Simulation summary

RPBE//rev-vdW-DF2 predicts that the reaction Ru(acac)2(CO)2* → Ru(acac)(CO)2* + acac* on Ru(0001) precovered with 5.7 NH per nm² (1.59 nm² cell, acac: acetylacetonate) (remark: DFT didn't follow the whole path; the reactant is unbound in this method, so this means little) has a forward barrier Ea,fwd, referenced to the adsorbed reactant of 0.57 eV.
RPBE//r²SCAN+rVV10 predicts that the reaction C6H13S* + H2O → HexSH + OH* at a full inhibitor layer of hexanethiol (bound by HexSH → C6H13S* + ½ H2; 6.1 per nm²) on W(110) (clean surface) (1.48 nm² cell) (remark: r2SCAN+rVV10 missed its lab check on layers' densities and losses; the reference surface relaxed to a lower form) has an adsorbed-product state energy with respect to the isolated reactants of 1.38 eV, a ΔEr for non-interacting reactants going to non-interacting products of -0.25 eV and a desorption energy E_des of the gas-phase product of -1.63 eV.
r²SCAN+rVV10//rev-vdW-DF2 predicts that Rh(CH3)F5 adsorbed on Rh(111) (remark: the same calculation in rev-vdW-DF2 missed its lab check; the energy of spin polarization is rev-vdW-DF2's; some starts fell apart, so it may be short-lived; the slab's lower magnetic state isn't used) has an E_f (vs. Rh(s), CH4(g), HF(g), H2(g)) of 2.25 eV.
binary-encounter-Bethe (BEB) theory on Hartree-Fock orbitals with an ωB97M-V threshold predicts that gaseous Si(NEt2) (name: (diethylamido)silicon) (remark: not checked against measurements) has a ⟨σ_ion v⟩ for Maxwellian electrons at kT_e = 2 eV of 1.6e-15 m³/s, a ⟨σ_ion v⟩ for Maxwellian electrons at kT_e = 3 eV of 7.2e-15 m³/s, a ⟨σ_ion v⟩ for Maxwellian electrons at kT_e = 5 eV of 3.1e-14 m³/s and a ⟨σ_ion v⟩ for Maxwellian electrons at kT_e = 10 eV of 1.3e-13 m³/s.
ωB97X-D3(BJ) gives the transition state of the gas-phase protolysis CoCp(CO)2 + HCOOH → Co(HCOO)(CO)2 + CpH (singlet path) an interatomic distance R(H-C) of the incipient bond of 1.22 Å and a Mayer bond order between the bond-forming H and C atoms of 0.64.
ωB97M-V/C-PCM//B3LYP-D4 gives the SiF3-N(SiH3)2 + HCl reaction in water (Si–N bond breaking, silicon nitride cluster model) (3 further explicit waters, etchant at 1 mol/L, its parts already together, associative path) (remark: this method missed its lab check; the change with temperature is unreliable; ωB97M-V's Si-N barriers are far below those from measured etch rates) a log10 of the per-bond transition state theory rate in s⁻¹ at 80 °C with 1 M preformed etchant complex of 1.6.
optB86b-vdW on r²SCAN geometries gives vacancy-mediated migration of cobalt in TiN (space group Fm-3m) (on N's site, paired with a vacancy of N) (remark: not checked against measurements; activation energies built on it missed their lab check) a barrier to long-range 3D migration of 2.61 eV and a peak energy of the highest impurity–vacancy exchange step, measured from the most strongly bound impurity–vacancy pair of 1.08 eV.
transition-state theory on r²SCAN+rVV10 with RPBE's prefactor gives an individual H atom on the (100) surface of Ni (remark: this method missed its lab check on barriers; only a scale, as the barrier is under 3 kT) a per-path rate constant for hopping in the lowest-barrier direction at 100 °C of 1.5e+11 s⁻¹, a per-path rate constant for hopping in the lowest-barrier direction at 250 °C of 4.5e+11 s⁻¹ and a per-path rate constant for hopping in the lowest-barrier direction at 400 °C of 7.9e+11 s⁻¹.
DFT-r2SCAN gives an extra calcium atom in amorphous hydrogenated silicon carbide (a-SiC:H) with H content of 42% (Fermi level at mid-gap) (remark: not checked against measurements; the glass is a bond-switching model; no lower charge was tried) a most stable charge state of 0.00 e.
r²SCAN+rVV10//rev-vdW-DF2 gives MoO(HCl)(NH2)Cl_ads → MoO(NH2)Cl_ads + HCl_ads on Mo2N(001) (β phase, Mo/N surface termination) (remark: the same calculation in rev-vdW-DF2 missed its lab check) a forward barrier Ea,fwd, referenced to the adsorbed reactant of 0.33 eV.
transition-state theory on PBEsol gives a single Cu adatom on Cu(111) with W in a quarter of its top layer (remark: not checked against measurements; the added element's arrangement is assumed) a per-path rate constant for hopping in the lowest-barrier direction at 25 °C of 5.8e+10 s⁻¹.
DFT-r2SCAN gives an In atom (neighbours O at 2.11, 2.16, 2.20, 2.25, 2.25 and 2.26 Å; nearest metal Zn at 3.03 Å; 4.66 Å from the defect) at an O vacancy (charge +1; the missing O was bonded to 1 In, 1 Ga and 2 Zn; nearest metals Ga at 1.7 Å, Zn at 2.2 Å, In at 2.4 Å, Zn at 2.9 Å and Ga at 3.2 Å) in amorphous InGaZnO_x (In/Ga/Zn molar ratio 1/1/2) (remark: not checked against measurements; a learned potential made the glass; this method's Ga and In couplings were 30 to 70% too small in two measured radicals; the isotropic part lacks core polarization; this form is never the stable one in HSE06) an isotropic hyperfine parameter a for In-115 of 47.9 MHz, a principal ¹¹⁵In hyperfine coupling constant of least magnitude of 44.3 MHz, a principal value of A(¹¹⁵In) with the second-largest magnitude of 44.7 MHz and a ¹¹⁵In A-tensor principal value (largest by absolute value) of 54.9 MHz.
DFT-r2SCAN gives a sulfur-for-oxygen substitution in bixbyite In2O3 (space group Ia-3) (neutral) a S off-centering distance d_off of 0.23 Å.
PBEsol on HSE06 geometries gives the model's 2 Si atoms bonded to three N and one H in the amorphous Si3N4 in a stack of Si3N4 on Si(001) (remark: atoms' shifts narrowly missed their lab check; one small model of the interface; the frozen core made Si's shifts 12% too large in test molecules; includes this model's interface dipole) a mean initial-state Si 2p core-level shift (CLS), referenced to the average BE inside the Si of 0.42 eV, a lowest initial-state shift ΔEB of the Si 2p level relative to its mean in the interior of the silicon of 0.26 eV and a highest Si 2p core-level binding-energy shift without final-state effects, measured from the mean line inside the silicon of 0.58 eV.
B2GP-PLYP-D3(BJ)//ωB97X-D3(BJ) gives the gas-phase dissociation (CH2SiCl2)2 → C2H3Cl4Si2 (SMILES Cl[Si]1(Cl)[CH][Si](Cl)(Cl)C1) + H (parent molecule: 1,1,3,3-tetrachloro-1,3-disilacyclobutane) (remark: not checked against measurements) a BDE at 0 K of 4.16 eV.
rev-vdW-DF2//r²SCAN+rVV10 predicts that the reaction SiHCl3(g) → SiHCl2* + Cl* (dissociative adsorption) at the two atoms of one dimer (bare Ge and bare Ge) on H-passivated Ge0.875Sn0.125(001)-2×1, except at the reaction site, pseudomorphic to Ge with −1.9% in-plane strain (2.56 nm² cell) (remark: not checked against measurements; one random arrangement of the alloy) has an adsorption energy before reaction (negative if bound) of -0.35 eV and an E(product) − E(separated reactants) of -1.19 eV.
PBE0-D3(BJ)//ωB97X-D3(BJ) gives the gas-phase dissociative ionization e⁻ + ZnF2 → ZnF⁺ + F + 2 e⁻ (remark: not checked against measurements) a 0 K thermochemical limit for the reaction of 14.46 eV.
LAK on r²SCAN geometries gives an O atom (bonded to 2 In and 1 Ga; 3.78 Å from the defect) at an O vacancy (charge 0; the missing O was bonded to 1 Ga and 3 Zn; nearest metals Ga at 1.6 Å, Zn at 1.8 Å, Zn at 1.8 Å, Zn at 3.1 Å and Ga at 3.4 Å) in amorphous phase of InGaZnO4 (3 K/ps quench) (remark: such values missed their lab check; a learned potential made the glass) an oxygen-17 quadrupolar coupling C_Q of 5.21 MHz.
r²SCAN on r²SCAN+rVV10 geometries gives the reaction Si-CH3 + HCl → Si-Cl + CH4 of one molecule with one Si-CH3 bond in porous organosilicate glass (SiCOH) with two methyl groups to three Si (modelled as Si27C18O45H54) (at one 1.84 Å bond picked for a low product, with the attacked Si bonded to 3 O and 1 C, and the leaving C to 3 H and 1 Si at angles of 110°, 111° and 111° to the bond) (remark: not checked against measurements; the glass is a bond-switching model) a ΔE(free molecule + empty glass → pre-reaction complex) of -0.25 eV.
transition-state theory on ωB97M(2)//PBE0-D3(BJ) with Lindemann falloff predicts that the gas-phase reaction Sc(Me-amd)Cp2 → Sc(CH3)Cp2 + CH3NCNCH3 (Me-amd: N,N'-dimethylacetamidinate) (remark: the same calculation in ωB97M-V missed its lab check on main-group rates; the saddle lies below the separated products; a bond opens before this saddle, over an unknown barrier) has a log k upper limit (base 10, k in s⁻¹) at 300 °C and 100 Pa N2 of -9.6.
DFT-HSE06 gives an O vacancy with 2 neighboring O replaced by 2 N, near the a-HfO2/a-InGaZn4O7 interface (0.6 Å into the amorphous InGaZn4O7 from interface 1) (remark: one site in one model; shallow levels aren't counted; the defect moves or rebonds away from this site; includes a wider rearrangement of the stack) an equilibrium trap charge state with EF at Ev of a-InGaZn4O7 of 4 e and a stable charge state at the CBM of amorphous InGaZn4O7 of 0.00 e.
rev-vdW-DF2 gives the elementary step SiClN(CH3)2* → N(CH3)2* + SiCl* on NiSi(111) with mixed Ni/Si termination (remark: not checked against measurements; the surface itself rearranges) a reaction energy with each species adsorbed separately of -0.28 eV.
PBE0-D3(BJ)//ωB97X-D3(BJ) gives the electron-capture-induced dissociation of vapor-phase Se(NH2) into NH2 and Se⁻ (remark: not checked against measurements) a 0 K thermochemical limit for the reaction of 0.80 eV.
DFT-HSE06 predicts that monoclinic (P21/c) Hf0.5Zr0.5O2 with Te on 3.12% of the cation sites (stress-free, one quasi-random Zr16Hf15TeO64 cell) has a mean static relative permittivity at constant strain of 18.6, a minimum principal value of the static relative permittivity tensor at fixed strain of 15.9, an intermediate principal static dielectric constant (strain-clamped) of 19.3 and a largest principal static εr at constant strain of 20.7.
DFT-HSE06 predicts that wurtzite GaN with Ca on 12.5% of the cation sites and Zr on 12.5% of the cation sites (stress-free, one quasi-random Ga36Ca6Zr6N48 cell) (remark: not checked against measurements) has a piezoelectrically stiffened longitudinal sound velocity along the c axis of 6.92 km s⁻¹.
CCSD(T)//ωB97X-D3(BJ) predicts that the gas-phase ion-pair formation e⁻ + Co(OMe)2 → Co(OMe)⁻ + OCH3⁺ (rearranged) + e⁻ (remark: not checked against measurements) has a 0 K thermochemical limit for the reaction of 9.99 eV.
RPBE + Boltzmann transport with electron-phonon scattering gives Li2IrGa (space group F-43m) (remark: the same calculation in r2SCAN missed its lab check) a resistivity due to electron-phonon scattering at 295 K of 7.42 μΩ-cm and a carrier mean free path of the electrons at 295 K, as the ρλ product over the electron-phonon resistivity of 14.4 nm.
r²SCAN+rVV10 gives RuCp2 adsorbed on bare cubic TaN(100), distorted (coverage 0.65 per nm², intact) (remark: the thin slab distorts; the surface is metastable, as it has a lower form) a minimum C-Ta distance between adsorbate C and surface Ta of 3.03 Å and a largest C-C bond length change upon adsorption of 0.010 Å.
rev-vdW-DF2 predicts that Fe adatom on free-standing O-doped 1H-TaS2 monolayer (one upper-face S replaced by O) (at its deepest site) has a height relative to the layer mid-plane (negative below) of -1.47 Å, a QB(Fe) of 0.28 e, a μ_Fe (Hirshfeld) of 0.00 μ_B, a net spin moment of 0 μ_B, a shortest Fe–S distance d_min of 2.15 Å and a shortest Fe–Ta distance d_min of 2.16 Å.
ωB97M-V//ωB97X-D3(BJ) gives the appearance of Cl⁺ from gaseous HfCl(OH)3 under electron impact (co-products: Hf(OH)3 + 2 e⁻) (remark: not checked against measurements) a 0 K thermochemical limit for the reaction of 18.40 eV.
HSE06 on r²SCAN+rVV10 geometries gives TiO2 (rutile) ((100) film clamped to the lattice of RuO2, space group Pnn2) (remark: not checked against measurements) a calculated electronic band gap of 3.59 eV.
rev-vdW-DF2//r²SCAN+rVV10 predicts that the reaction O-H* + MoO2Cl2 → O-MoO2Cl* + HCl at a full inhibitor layer of bis(dimethylamino)dimethylsilane (bound by SiMe2(NMe2)2 + H* → SiC4H12N* + C2H7N; 2.3 per nm²), less one molecule per cell, on hydroxylated m-ZrO2(-111) with 4.5 bridging OH/nm² (1.33 nm² cell) (remark: not checked against measurements) has an adsorbed-product state energy with respect to the isolated reactants of -2.15 eV and a ΔEr for non-interacting reactants going to non-interacting products of -1.76 eV.